Calculated properties

Calculations on an O atom (bonded to 2 In and 2 Zn; 3.50 Å from the defect) at an O vacancy (charge 0; the missing O was bonded to 3 In and 2 Zn; nearest metals Zn at 1.6 Å, In at 1.9 Å, In at 2.4 Å, Zn at 2.4 Å and In at 2.7 Å) in amorphous indium-zinc oxide (1:2 In:Zn) with DFT (r2SCAN) (remark: such values missed their lab check; a learned potential made the glass; includes a lasting rearrangement of the glass) yield a quadrupole coupling C_Q of ¹⁷O of -1.15 MHz and a field-gradient asymmetry η of 0.01.